Calculated properties

| formula | space group | method | volume [Å^3/atom] |
|---|---|---|---|
| AlB₂ | P6/mmm, No. 191 | CHGNet 0.3.0 (machine-learned potential) | 8.5 |
| PtNiCoAl₃ | P4mm, No. 99 | AM05 | 12.4 |